Computed values

Task: estimate the r²SCAN result for the O_As defect in a sheet of BAs (1/16 substitution) (remark: doubtful).
Answer: net magnetic moment of the simulation cell (spin only) 1 Bohr magnetons

Q: What does PBE+D3(BJ) give for the Sb_S defect (site 1 of 3) in TiSnS3Se [P3m1] (+1.6% biaxial strain in the (0001) plane, 1/12 doping) (remark: doubtful)?
A: The net magnetic moment of the simulation cell (spin only) is 0.174 Bohr magnetons and the largest local spin magnetic moment μ_spin is 0.040 Bohr magnetons.

Q: What does PBE give for the Fe_Rh defect (8-fold site) in Ru2Rh3CoAl6 [Pmmm] (with 8.33% iron) (remark: doubtful)?
A: The net magnetic moment of the simulation cell (spin only) is 1.991 Bohr magnetons.

Task: estimate the rSCAN result for the neutral H_i defect in SiGe [P21] (32 atoms/cell) (remark: doubtful).
Answer: net magnetic moment of the simulation cell (spin only) 0.125 Bohr magnetons and largest local spin magnetic moment μ_spin 0.026 Bohr magnetons

Q: What does PBEsol give for the neutral V_Sr defect (8-fold site) in Sr2SnS4 [Ama2] (28 atoms/cell) (remark: doubtful: the moment doesn't fit the electron count, so bands are partly filled on this k-mesh)?
A: The net magnetic moment of the simulation cell (spin only) is 1.473 Bohr magnetons and the largest local spin magnetic moment μ_spin is 0.093 Bohr magnetons.

Task: estimate the PBE result for the Si_Al defect in CsAlO2 [I41/amd] (-1% biaxial strain in the (001) plane, 1/8 doping) (remark: doubtful).
Answer: net magnetic moment of the simulation cell (spin only) 0.000 Bohr magnetons and largest local spin magnetic moment μ_spin 0.000 Bohr magnetons

Q: What does LDA give for the Fe_Ge defect in ZnGeN2 [P3m1] (1/9 substitution) (remark: doubtful: the moment doesn't fit the electron count, so bands are partly filled on this k-mesh)?
A: The net magnetic moment of the simulation cell (spin only) is 4.24 Bohr magnetons and the largest local spin magnetic moment μ_spin is 3.510 Bohr magnetons.

Task: estimate the PBEsol result for Nb substituting for Ti (site 1 of 2) in HfTi3O8 [C222] (1 in 9) (remark: doubtful).
Answer: net magnetic moment of the simulation cell (spin only) 0.333 Bohr magnetons and largest local spin magnetic moment μ_spin 0.043 Bohr magnetons

Task: estimate the r²SCAN result for Ir substituting for Nb in rhombohedral KNbO3 [R3m] (1 in 9).
Answer: net magnetic moment of the simulation cell (spin only) 2 Bohr magnetons and largest local spin magnetic moment μ_spin 0.778 Bohr magnetons

Q: What does PBEsol give for the neutral N_i defect in beta-Ge3N4 [P63/m] (28 atoms/cell)?
A: The net magnetic moment of the simulation cell (spin only) is 1 Bohr magnetons and the largest local spin magnetic moment μ_spin is 0.171 Bohr magnetons.

Task: estimate the PBEsol result for the Si_P defect (site 1 of 5) in Ga3Al3P5As [P3m1] (with 5% silicon) (remark: doubtful: the moment doesn't fit the electron count, so bands are partly filled on this k-mesh).
Answer: net magnetic moment of the simulation cell (spin only) 0.540 Bohr magnetons and largest local spin magnetic moment μ_spin 0.061 Bohr magnetons

Q: What does r²SCAN give for the neutral V_Na defect (next to 4 Br and 2 Cl) in Na3Cl2Br [I4/mmm] (30 atoms/cell)?
A: The net magnetic moment of the simulation cell (spin only) is 1 Bohr magnetons and the largest local spin magnetic moment μ_spin is 0.153 Bohr magnetons.

Q: What does PBEsol+D3 give for P substituting for Se in Sn3S5Se [P3m1] (1 in 4) (remark: doubtful: the moment doesn't fit the electron count, so bands are partly filled on this k-mesh)?
A: The net magnetic moment of the simulation cell (spin only) is 0.768 Bohr magnetons and the largest local spin magnetic moment μ_spin is 0.124 Bohr magnetons.

Task: estimate the r²SCAN result for the neutral V_Sc defect (site 4 of 5) in Sc5InAlN7 [Cm] (28 atoms/cell) (remark: doubtful: the moment doesn't fit the electron count, so bands are partly filled on this k-mesh).
Answer: net magnetic moment of the simulation cell (spin only) 2.162 Bohr magnetons and largest local spin magnetic moment μ_spin 0.318 Bohr magnetons

Q: What does B3LYP give for the neutral P_i defect in In2GaP3 [P3m1] (24 atoms/cell) (remark: doubtful)?
A: The net magnetic moment of the simulation cell (spin only) is 0.500 Bohr magnetons and the largest local spin magnetic moment μ_spin is 0.090 Bohr magnetons.

Task: estimate the WC result for the neutral V_Br defect in Li6O2ClBr [P4/mmm] (40 atoms/cell).
Answer: net magnetic moment of the simulation cell (spin only) 1 Bohr magnetons and largest local spin magnetic moment μ_spin 0.076 Bohr magnetons